First-principles data

Calculations on an interstitial hydrogen atom complexed with an interstitial hydrogen atom in quartz-type germanium dioxide (+1 charge state, S = 1/2, symmetry close to C1) with HSE (remark: this charge is never the stable one) yield a N↑ − N↓ summed over all Ge atoms of 0.50 electrons, a N↑ − N↓ summed over all H atoms of 0.02 electrons and a N↑ − N↓ summed over all O atoms of 0.48 electrons. Calculations on tellurium substituting for oxygen in alpha-alumina (total spin moment of 1 μB in the +3 charge state and 0 μB in the +2 charge state, with a metastable structure in the +2 charge state) with HSE (remark: one charge is never the lowest (negative U); such values missed their lab check) yield a relaxation energy in charge state +3, from the equilibrium geometry of charge state +2 of 1.49 eV, a Huang–Rhys factor in charge state +3, starting from the geometry of charge state +2 of 36, an effective phonon frequency ħΩ for charge state +3 in the +3/+2 configuration coordinate diagram of 34 meV, a relaxation energy in charge state +2, from the equilibrium geometry of charge state +3 of 1.52 eV, a Huang–Rhys factor in charge state +2, starting from the geometry of charge state +3 of 40 and an effective phonon frequency ħΩ for charge state +2 in the +3/+2 configuration coordinate diagram of 31 meV.